We ran SevenNet-0 (machine-learned potential) on LiMnCl₃ (R-3) and found that its elastic stiffness c44 is 2.75 GPa, its highest phonon frequency at q = 0 for the cell used in the calculation is 231.7 cm-1, its ν_VRH is 0.356, its polycrystalline longitudinal elastic wave velocity vl is 3.116 km s⁻¹, its speed of sound (shear waves, polycrystal) is 1.475 km s⁻¹ and its Debye temperature (elastic) is 178.7 K.

When silicon at the gallium position (Si(Ga)) in Co₃GaC (Pm-3m) (substitution level 1/7) is calculated with HSE06, the D(E) averaged from about 0.4 eV below to about 0.4 eV above EF is 0.315 states/eV per atom.

We ran vdW-DF3-opt1 on tin at the aluminum position (Sn(Al)) in ScAgZnAl (F-43m) (substitution level 1/8) and found that its D(E) averaged from about 0.4 eV below to about 0.4 eV above EF is 0.345 states/eV per atom.

When a (10-10) film of HfRhAs (about 11 Å thick (on the ordered crystal's own axes)) is calculated with PBEsol, the a-axis lattice constant is 3.804 Å, the unit-cell edge length b is 6.604 Å, the average nearest-neighbor distance is 2.559 Å and the separation of the outermost nuclei along the surface normal is 9.944 Å.

We ran WC on the Na₄SnSe₄ (001) surface (P-42₁c) (7.3 Å slab) and found that its IP is 5.71 eV.

When a neutral Ta vacancy (11-fold site) in Ta6Ga5 (P63/mmc) (44-atom cell, Ta-rich) is calculated with r2SCAN+D3(BJ), the formation enthalpy is 2.63 eV.

We ran HSE06 on a film with its surfaces parallel to the (010) planes of TaWMo₂ (thickness t ≈ 9 Å (ordered-cell indices), Nb substitution at the outermost Mo sites) and found that its calculated electronic band gap is 0.00 eV.

When the (010) surface of V3Cu (Cmmm) (9.7 Å film) is calculated with vdW-DF-C09 (remark: doubtful: it includes the strain energy of another functional's geometry), the E_surf is 2.86 J m⁻².